Calculated properties

Q: What does r²SCAN with HSE06 band edges give for Si on B's site in NaBH4 [P42/nmc] (in equilibrium with the phases into which the crystal would decompose) (remark: further charges may be stable)?
A: The formation energy with Fermi level at valence band top (charge +1) is -2.13 eV, the formation energy with Fermi level at valence band top (charge 0) is 3.03 eV and the formation energy with Fermi level at valence band top (charge -1) is 8.18 eV.

Task: estimate the r²SCAN with HSE06 band edges result for a vacant oxygen site (VO) in Sc2In4O9 [P-3c1, trigonal] (12g position, fractional coordinates 0.04, 0.36, 0.92, growth environment where the defect forms most readily) (remark: further charges may be stable).
Answer: formation energy with Fermi level at valence band top (charge +2) -3.62 eV, formation energy with Fermi level at valence band top (charge +1) -0.98 eV and formation energy with Fermi level at valence band top (charge 0) 1.79 eV

Task: estimate the r²SCAN+rVV10 with HSE06 band edges result for a tellurium antisite on the selenium site (TeSe) in Mg3TeSe2 [Cc, monoclinic] (Wyckoff site 4a, (x, y, z) = (0.39, 0.25, 0.63), atomic chemical potentials minimizing the defect formation energy).
Answer: formation energy with Fermi level at valence band top (charge 0) -0.04 eV

Q: What does r²SCAN with HSE06 band edges give for interstitial N in Hf3N4 [C2/m] (in the growth that favours it most) (remark: further charges may be stable)?
A: The formation energy with Fermi level at valence band top (charge -3) is 9.77 eV.